1. Zr4Au4Al3Ga (#215): LDA electron effective mass m* 0.33 m_e
2. Y2AgSn (#123), point defect Au_Ag, 1 in 8: r²SCAN substitution energy E_sub -0.95 eV
3. Mg2V3O8(100) slab (#12), 9.8 Å film: r²SCAN average nearest-neighbor distance ⟨dNN⟩ 1.875 Å, extent of the slab's atomic coordinates along the surface normal 8.215 Å, closest atom–atom distance 1.832 Å
4. Rb2TlInI4 (#10), point defect Se_I (next to 2 In, 3 Rb and 1 Tl), 1 in 16: B3PW91 theoretical widest gap in the density of states around EF 2.036 eV, net spin magnetic moment per cell 1 μB, largest local magnetic moment (spin contribution) 0.201 μB
5. GaAl5As2Sb4 (#156): HSE theoretical widest gap in the density of states around EF 0.837 eV, theoretical highest occupied to lowest unoccupied eigenvalue gap 0.837 eV
6. Ba4SrAu5 (P4/mmm), (110) surface, 11.0 Å film: vdW-DF3-opt2 work function Φ 2.80 eV
7. ScZrPtPd(110) slab (#216), 7.0 Å film: WC electronic density of states near the Fermi level (within about 0.2 eV) 0.693 states/eV per atom
8. CoAu3Al6 (P3m1): optB86b-vdW electronic density of states near the Fermi level (within about 0.4 eV) 0.253 states/eV per atom
9. ordered Sr0.5Ca0.5Bi3 (#123): TASK (remark: doubtful) electronic density of states near the Fermi level (within about 0.4 eV) 0.494 states/eV per atom
10. YAlSi(110) slab (#109), 7.2 Å film: r²SCAN electronic density of states near the Fermi level (within about 0.2 eV) 0.427 states/eV per atom
11. Ca5AuSi2 (#69), point defect Bi_Si, 1 in 8: r²SCAN (remark: doubtful: the average over energy may be far from the value at the Fermi level itself, and can even change the other way) electronic density of states near the Fermi level (within about 0.4 eV) 0.516 states/eV per atom
12. Co4Ni (#71): MEAM (force field) modulus of rigidity (Hill average) 88.57 GPa, Hill-averaged Young's modulus 231.6 GPa, Hill-averaged Poisson ratio 0.307, longitudinal wave velocity of the polycrystalline aggregate 5.993 km/s, aggregate shear-wave velocity VS 3.160 km/s, Debye temperature from elastic constants 472.6 K
13. PbZnSeTe (P3m1), sheet, 3 layers: rVV10 (remark: doubtful) E_vac − E_VBM 5.04 eV
14. TaHg3 (#221), point defect Pb_Hg, 16.7% Pb: BLYP electronic density of states near the Fermi level (within about 0.4 eV) 0.554 states/eV per atom
15. orange HgI2 (#141), two-dimensional crystal, 2 layers: LDA electron effective mass m* 0.32 m_e
16. Zn6S4SeTe (#8), neutral point defect V_Zn (site 2 of 6), 36-atom cell: HSE average outward movement of the atoms coordinating the defect site -0.283 Å, maximum host-atom displacement Δr_max 0.567 Å
17. NdBr3 (Cmcm): r2SCAN+D3(BJ) largest local magnetic moment (spin contribution) 3.032 μB
18. Mg3Cd2ZnSe6 (#156), point defect Cl_Se (next to 1 Mg and 3 Zn), 1 in 24: r²SCAN (remark: doubtful: the moment doesn't fit the electron count, so bands are partly filled on this k-mesh) net spin magnetic moment per cell 0.556 μB, largest local magnetic moment (spin contribution) 0.043 μB
19. H2FePO5 (C2/c): r2SCAN+rVV10 (remark: not the ground state) largest local magnetic moment (spin contribution) 4.068 μB
20. Sc2Ti2Ge2N(100) slab (#139), 4.0 Å film: HSE work function Φ 3.23 eV
21. Pd2Au2Bi, (100)-oriented slab, about 14 Å thick (on the ordered crystal's own axes), with Cu for the outermost Au: GGA-PBEsol electronic density of states near the Fermi level (within about 0.2 eV) 0.529 states/eV per atom
22. RhCu5 (R32), (10-10) surface, 7.6 Å film: r²SCAN electronic density of states near the Fermi level (within about 0.2 eV) 0.474 states/eV per atom
23. PdCu4Zn5, (110)-oriented slab, about 8 Å thick, with Cd for the outermost Zn: HSE theoretical VBM–CBM gap 0.00 eV
24. TaNbMoAl9 (#42), point defect Ge_Al (next to 8 Al, 2 Nb and 2 Ta), 1 in 27: GGA-PBEsol substitution energy E_sub 0.71 eV
25. AsOF (#33), neutral point defect V_O, 24-atom cell: r2SCAN+D3(BJ) average outward movement of the atoms coordinating the defect site -0.275 Å, maximum host-atom displacement Δr_max 0.654 Å
26. Ga4BAs3Sb2 (R3m), (11-20) surface, 8.0 Å film: GGA-PBEsol E_vac − E_VBM 4.74 eV
27. MoCu5 (#123), point defect Au_Cu (site 2 of 3), 1 in 45: r²SCAN (remark: doubtful) electronic density of states near the Fermi level (within about 0.4 eV) 0.462 states/eV per atom
28. MoMnGaC (P-3m1), (11-20) surface, 5.9 Å film: HSE electronic density of states near the Fermi level (within about 0.2 eV) 0.314 states/eV per atom, spin polarisation in the vicinity of the Fermi level 1.23 %, largest local magnetic moment (spin contribution) 3.521 μB
29. FeNi7 (P-6m2), Ag substituting for Ni (site 1 of 4), 3.57% Ag: SCAN+rVV10 largest local magnetic moment (spin contribution) 2.813 μB
30. La2InGe2 (#127), point defect Zr_La, 25% Zr: r²SCAN electronic density of states near the Fermi level (within about 0.4 eV) 0.405 states/eV per atom
31. MgZn4Se4Te (Cm), neutral Li interstitial, 30-atom cell: HSE theoretical widest gap in the density of states around EF 2.177 eV, theoretical highest occupied to lowest unoccupied eigenvalue gap 0.000 eV
32. YZnSn (#194): r²SCAN electronic density of states near the Fermi level (within about 0.4 eV) 0.174 states/eV per atom